Calculated properties

A substitutional Hg impurity in cubic diamond (C) (charge -1, spin 1/2, about C3v symmetry, nucleus: C with 3 C at 1.49 Å and 1 Hg at 1.96 Å, with the most spin) was studied in r²SCAN on HSE06 geometries (remark: in a test radical the isotropic part was over 25% off the all-electron value), where its ¹³C isotropic hyperfine parameter a_iso equals 95.7 MHz and its ¹³C anisotropic hyperfine parameter b (A∥ = a + 2b) equals 54.1 MHz.